Task: estimate the DFT-r2SCAN result for the Ag4CdSi2S7(100) surface in Cc.
Answer: surface energy 0.37 J/m²

Task: estimate the DFT-PBEsol result for the Pd7B3(21-30) surface in P63mc.
Answer: surface energy 1.88 J/m²

Task: estimate the r²SCAN+rVV10 result for the ThCr2Si2-type SrPd2Sb2(102) surface.
Answer: surface energy 0.82 J/m²

Q: What does DFT-r2SCAN give for the (102) surface of TiTaN3 in Pnma?
A: The surface energy is 1.22 J/m².